Simulation summary

| Crystal | Symmetry | Case | Theory | Remark | Result |
|---|---|---|---|---|---|
| Fe3Pt2Mn3 | R-3m | under an applied pressure of 1.5 GPa | r²SCAN | not the ground state | density of states within about 0.2 eV of the Fermi level 0.477 states/eV per atom; spin polarisation near the Fermi level -46.75 %; largest spin moment on one atom 3.650 μB |
| InCuAg2S4 | I-42m | - | r²SCAN-L | doubtful: the average over energy may be far from the value at the Fermi level itself, and can even change the other way | density of states within about 0.2 eV of the Fermi level 0.732 states/eV per atom |
| Ti2Nb3Ru5 | P4/mmm | - | r²SCAN+SOC | - | density of states within about 0.2 eV of the Fermi level 0.878 states/eV per atom |
| Pt2Mo | P6/mmm | - | LDA | - | density of states within about 0.2 eV of the Fermi level 0.743 states/eV per atom; mean Fermi velocity 5.179 10⁵ m/s |